| crystal | symmetry | theory | magnetic moment [μB per atom] |
|---|---|---|---|
| MoNRe | No. 156 | DFT-r2SCAN | 0.00 |
| AlF6Li2Rb | No. 148 | DFT-r2SCAN | 0.00 |
| ZnCN2 | R-3m | r2SCAN+rVV10 | 0.00 |
| Cs2IBr5 | R-3m | r2SCAN+rVV10 | 0.00 |